DFT results

ordered Al0.5In0.5Sb (space group P4/mmm); PBEsol (remark: doubtful); density of electronic states g(E) within roughly 0.4 eV on either side of the Fermi level: 0.531 states/eV per atom
AlNiY (space group P-62m), neutral Ni_Al, 27-atom cell; LDA; density of electronic states g(E) within roughly 0.4 eV on either side of the Fermi level: 0.733 states/eV per atom